Formula, Space group, System, Theory, Remark, Result
ScZn2SbO6, R3, "+3.6% uniaxial strain along [0001], other dimensions held", DD-RSH-CAM, -, computed energy band gap 5.62 eV
Sr6SiGeO2, Imm2, at 0.5 GPa, DFT (r2SCAN), without LO-TO splitting, highest Γ-point phonon frequency 356 cm⁻¹